Calculated properties

| Formula | Symmetry | Theory | E_form [eV atom⁻¹] |
|---|---|---|---|
| Sn4S5 | I4/m, #87 | r2SCAN | -0.41 |